Computed values

crystal, system, functional, remark, net number of Ir atoms deposited per unit area per cycle at 100 °C [atoms/nm²], net number of Ir atoms deposited per unit area per cycle at 200 °C [atoms/nm²]
"thermal ALD of Ir on Ir(211) from Ir(cod)Cp, then HCOOH", "doses: 10 Pa for 2 s then 100 Pa for 10 s, with 5 s purges, cod: 1,5-cyclooctadiene", a mean-field microkinetic model on RPBE//rev-vdW-DF2 (worse than guessing on published processes), "this model missed its lab check; every site acts as a step edge in the model; the model has no sink for the precursor's carbon, so any that stays limits growth; no growth of Ir, with solid C favoured; that may be false, as this functional puts deposition too far uphill", 0.00, 0.00